First-principles data

When Ba2Pd2In3 (C2/m) is calculated with r²SCAN, the optical reflectivity R at 450 nm is 45 %, the optical reflectivity R at 550 nm is 55 %, the optical reflectivity R at 633 nm is 54 % and the optical reflectivity R at 650 nm is 54 %.
We ran r²SCAN+U on Ca₂MnVO₇ (Cm) and found that its atomic volume is 14.5 Å³ per atom.